Crystal, Space group, System, Method, Energy relative to the P321 order [meV/atom]
ordered Ge0.5Si0.5O2, P3, P3 atomic arrangement with 50% mixed pairs, DFT-PBE, 4.328